hybrid DFT (HSE06) run on HfSiO4 (space group I4_1/amd), V_Hf-Si_Hf complex, charge 0, spin 1, about C1 symmetry, nucleus: Si with 4 O at 1.60 to 1.70 Å, 4.42 Å from the atom with the most spin finished: site spin magnetisation (Voronoi-cell integration) = -0.006 electrons, integrated s spin density inside the atomic PAW sphere = -0.004 electrons, spin-up minus spin-down p occupation in the atom's PAW sphere = -0.009 electrons, d-orbital spin population in the atom's PAW sphere = 0.002 electrons
r2SCAN on HSE06 geometries run on β-Si3N4 (space group P6_3/m), Se_N, charge -2, spin 1/2, on the N site with 3 Si at a mean 1.74 Å, about C1 symmetry, nucleus: Si with 3 N at 1.79 to 1.86 Å, 1 Se at 2.36 Å and 1 Si at 2.45 Å, 2.99 Å from the atom with the most spin (remark: this charge is never the stable one) finished: site spin magnetisation (Voronoi-cell integration) = 0.101 electrons
PBEsol on HSE06 geometries run on ZB GaAs, Sn_Ga-N_As complex, charge 0, spin 1/2, about C3v symmetry, nucleus: Ga with 1 N at 2.03 Å and 3 As at 2.47 to 2.52 Å, 2.03 Å from the atom with the most spin, mean of 3 alike (remark: a mean over unlike nuclei or directions) finished: site spin magnetisation (Voronoi-cell integration) = 0.020 electrons
PBEsol on HSE06 geometries run on m-ZrO2, Y_Zr-Ta_Zr complex, charge +1, spin 1/2, about C1 symmetry, nucleus: Y with 7 O at 2.18 to 2.36 Å, part of the defect, 2.36 Å from the atom with the most spin finished: site spin magnetisation (Voronoi-cell integration) = -0.004 electrons